Simulation summary

r²SCAN gives rhombohedral Co₃AuSi₆ [R3̄m] a shear elastic modulus of 47.5 GPa, an E of 130 GPa, a Poisson coefficient of 0.37, a density of 6.71 g/cc, a bulk modulus B of 167 GPa and an A^U of 1.9. r²SCAN gives rhombohedral SrRuGa₂ [R3̄m] a shear elastic modulus of 34.2 GPa, an E of 89.1 GPa, a Poisson coefficient of 0.30, a density of 6.21 g/cc, a bulk modulus B of 70.8 GPa and an A^U of 2.7.